DFT results

| crystal | space group | theory | Δn(ω→0) in the IPA | static refractive index in the independent-particle approximation |
|---|---|---|---|---|
| monoclinic Lu₂Pb₄O₇ | #4 | r²SCAN with independent particles and HSE06's gap, at long wavelengths | 0.021 | 2.22 |
| monoclinic SnMgNa₂S₄ | #10 | r²SCAN+rVV10 with independent particles and HSE06's gap, at long wavelengths | 0.133 | 2.32 |